According to PBEsol ΔSCF on r²SCAN geometries, C on O's site next to Ga on Al's site in alpha-Al2O3 (space group R-3c) (charge -2, atom: Al with 3 O at 1.77 to 1.84 Å and 1 C at 1.99 Å, part of the defect) (remark: such values missed their lab check, which had only other elements) has an Al 2p core-level shift relative to the perfect crystal of -1.38 eV.

At the r²SCAN ΔSCF level, interstitial Al in wurtzite AlN (space group P63mc) (charge +1, atom: Al with 3 N at 1.82 to 1.91 Å and 6 Al at 2.36 to 2.49 Å, part of the defect) (remark: such values missed their lab check, which had only other elements) shows an Al 2p core-level shift relative to the perfect crystal of -0.69 eV, an Al 2p initial-state CLS vs. defect-free bulk of -0.29 eV and a final-state contribution to the Al 2p core-level shift relative to the perfect crystal of -0.40 eV.